Simulation summary

[HISS] +2 charge state of the peroxide created when holes self-trap in an amorphous InGaZnO4 model cooled at 270 K/ps, on atoms within a few Å of an O site at the top of the valence band, originally bonded to Zn at 1.84 Å, Ga at 1.89 Å, Zn at 1.92 Å, Fermi level at the conduction band minimum, against the perfect film (remark: a learned potential made the glass; not checked against measurements, and a related check on crystals missed; one site in one model): formation energy (charge +2) = 4.33 eV
[HSE06-D3//r2SCAN+rVV10] Co(CO)3(NO) adsorbate on the (0001) surface of α-quartz SiO2 with a geminal silanol coverage of 9.7 per nm², adsorbed as the whole molecule, 0.70 per square nanometre (remark: the same calculation in r2SCAN+rVV10 missed its lab check): adsorption energy (negative if bound) = -0.43 eV